First-principles data

DFT-PBEsol run on CaLa2Pt2 (P4/mbm, No. 127) finished: DOS near EF (about ±0.4 eV) = 0.799 states/eV per atom
DFT-PBEsol run on (110)-oriented NaMnSi2O6 pyroxene surface, t_film = 12.6 Å finished: magnetic moment per atom = 0.40 μ_B/atom
DFT (LDA) run on YbNiC2 (Amm2), neutral C vacancy, 32-atom cell finished: DOS near EF (about ±0.4 eV) = 3.513 states/eV per atom, net spin magnetization integrated over the cell = 0.000 μB, largest single-site spin moment (m_max) = 0.000 μB
HISS run on triclinic CaSi2O5, substitutional bismuth impurity at the silicon site (site 2 of 5), 1 in every 8 substituted finished: calculated largest energy gap near the Fermi level = 4.657 eV, calculated occupied-unoccupied gap = 1.450 eV, net spin magnetization integrated over the cell = 1 μB, largest single-site spin moment (m_max) = 0.196 μB
DFT-PBEsol run on Mn3Ir (Pm-3m), (111) surface, 4.1 Å film finished: surface formation energy = 2.60 J/m²
TM run on (010)-oriented K2AgAuS2 surface (C2/m, No. 12), t_film = 9.5 Å (remark: doubtful: it includes the strain energy of another functional's geometry) finished: surface formation energy = 0.27 J/m²
MS0 run on (110)-oriented HfFeIrGa surface (F-43m, No. 216), t_film = 6.5 Å (remark: doubtful: it includes the strain energy of another functional's geometry) finished: surface formation energy = 2.26 J/m²
r2SCAN+SOC run on (110)-oriented Ba5Ag surface (P4/mmm, No. 123), t_film = 11.7 Å finished: E_vac − EF = 2.26 eV